Simulation summary

Mo-site-doped 2H-MoTe2 (P63/mmc) with an atomic ratio Re/(Mo + Re) of 3.12% (4.1×10²⁰ cm⁻³), bulk vdW solid, neutral dopant array, undoped-host lattice parameters from r2SCAN+rVV10, site point group mm2, SOC off by r²SCAN on r²SCAN+rVV10 geometries (remark: not checked against measurements; another form is close in energy, and other methods may prefer it; other states lie between the host-like edges) → calculated energy gap change due to doping, between the band edges of host character 0.000 eV
InGaZnO4 (R3m) with I on 2.78% of the O sites (1.4×10²¹ cm⁻³), crystal with Ga and Zn in separate layers, periodic array of neutral dopants, site beside 1 Ga and 3 Zn, at the undoped r2SCAN lattice, no spin-orbit coupling by TASK on r²SCAN geometries (remark: the same calculation in HSE06 missed its lab check) → calculated energy gap change due to doping, between the band edges of host character -0.053 eV
C-substituted AlP (F-43m, 1.56% C occupancy on the P site, 3.8×10²⁰ cm⁻³), neutral dopants in a periodic supercell, undoped r2SCAN lattice parameters, without SOC by TASK on r²SCAN geometries (remark: the same calculation in HSE06 missed its lab check) → calculated energy gap change due to doping, between the band edges of host character -0.012 eV
Zn2SnO4 (P4122) with Ti on 25% of the Sn sites (3.1×10²¹ cm⁻³), periodic array of neutral dopants, at the undoped r2SCAN lattice, no spin-orbit coupling by TASK on r²SCAN geometries (remark: the same calculation in HSE06 missed its lab check) → calculated energy gap change due to doping, between the band edges of host character 0.340 eV
BP:Si (F-43m, [Si] = 2.7×10²¹ cm⁻³, 6.25% of the P sublattice), neutral dopants in a periodic supercell, undoped r2SCAN lattice parameters, without SOC by LAK on r²SCAN geometries (remark: the same calculation in HSE06 missed its lab check) → calculated energy gap change due to doping, between the band edges of host character -0.141 eV
Mo-doped Zn2SnO4 (P4122), 25% Mo_Sn, 3.1×10²¹ cm⁻³, neutral dopants in a periodic supercell, undoped r2SCAN lattice parameters, without SOC by TASK on r²SCAN geometries (remark: not checked against measurements; other states lie between the host-like edges) → calculated energy gap change due to doping, between the band edges of host character 0.343 eV
Ia-3 In2O3 containing 1.9×10²¹ I atoms/cm³ in place of 4.17% of the O atoms, neutral dopants in a periodic supercell, undoped r2SCAN lattice parameters, without SOC by LAK on r²SCAN geometries (remark: the same calculation in HSE06 missed its lab check) → calculated energy gap change due to doping, between the band edges of host character 0.164 eV
C-substituted BP (F-43m, 1.56% C occupancy on the P site, 6.7×10²⁰ cm⁻³), neutral dopants in a periodic supercell, undoped r2SCAN lattice parameters, without SOC by r²SCAN (remark: the same calculation in HSE06 missed its lab check) → calculated energy gap change due to doping, between the band edges of host character -0.016 eV
Zr-substituted GaAs (F-43m, 3.12% Zr occupancy on the Ga site, 6.9×10²⁰ cm⁻³), neutral dopants in a periodic supercell, undoped r2SCAN lattice parameters, without SOC by LAK on r²SCAN geometries (remark: not checked against measurements) → calculated energy gap change due to doping, between the band edges of host character 0.128 eV
α-Ga2O3 (R-3c) with Ge on 1.56% of the Ga sites (6.5×10²⁰ cm⁻³), periodic array of neutral dopants, at the undoped r2SCAN lattice, no spin-orbit coupling by TASK on r²SCAN geometries (remark: the same calculation in HSE06 missed its lab check) → calculated energy gap change due to doping, between the band edges of host character -0.071 eV
InAs:Ca (F-43m, [Ca] = 1.1×10²¹ cm⁻³, 6.25% of the In sublattice), without spin-orbit coupling, r2SCAN+rVV10 cell size and shape kept as before doping, periodically spaced neutral dopants by LAK on r²SCAN geometries (remark: the same calculation in HSE06 missed its lab check) → calculated energy gap change due to doping, between the band edges of host character 0.214 eV
zinc-blende SiC (3C, F-43m) containing 7.6×10²⁰ O atoms/cm³ in place of 1.56% of the Si atoms, neutral dopant superlattice, r2SCAN cell parameters of the undoped host, mm2 (C2v) symmetry at the dopant, SOC excluded by TASK on r²SCAN geometries (remark: not checked against measurements; other states lie between the host-like edges) → calculated energy gap change due to doping, between the band edges of host character 0.077 eV